Simulation summary

According to r²SCAN, Ba2Au2Sn15 intermetallic (#12) has a net spin moment of 0.0 μ_B/atom.
According to HSEsol, wurtzite BeTe (#186) has a net spin moment of 0.0 μ_B/atom.
At the r²SCANh level, Cu2ZnPtO4 (Cmmm) shows a net spin moment of 0.0 μ_B/atom.
At the r²SCAN level, Li7Pb2 (P-3m1) shows a net spin moment of 0.0 μ_B/atom.
At the r²SCAN+rVV10 level, BrCaCl4NaSn (#14) shows a net spin moment of 0.0 μ_B/atom.
According to r²SCAN+rVV10, NaInBi intermetallic (#129) has a net spin moment of 0.0 μ_B/atom.
At the r²SCAN level, A15 Mo3Pt (Pm-3n) shows a net spin moment of 0.0 μ_B/atom.
At the r²SCAN level, IrGaSi (Cmce) shows a net spin moment of 0.0 μ_B/atom.
At the r²SCAN+rVV10 level, BaB3N3F2 (P-3) shows a net spin moment of 0.0 μ_B/atom.
At the r²SCAN level, the dysprosium magnesium aluminum boride Dy4MgAl3B16 (#25) (remark: 4f moments left out) shows a net spin moment of 0.0 μ_B/atom.
At the r²SCAN+rVV10 level, the cesium tin bismuth phosphide Cs5SnBi2P (#62) shows a net spin moment of 0.0 μ_B/atom.
At the r²SCAN level, YZnSi (P-6m2) shows a net spin moment of 0.0 μ_B/atom.
According to r²SCAN+rVV10, the cesium cadmium antimonide CsCdSb (#129) has a net spin moment of 0.0 μ_B/atom.
According to r²SCAN, CF2Sc2 (#164) has a net spin moment of 0.0 μ_B/atom.
At the r²SCAN+U level, the aluminum vanadium oxide AlVO4 (#12) shows a net spin moment of 0.0 μ_B/atom.
According to r²SCAN, monoclinic GaInO3 (#12) has a net spin moment of 0.0 μ_B/atom.